Simulation summary

| compound | space group | functional | atomic volume [Å3/atom] |
|---|---|---|---|
| potassium trifluoroberyllate | No. 19 | r²SCAN | 14.5 |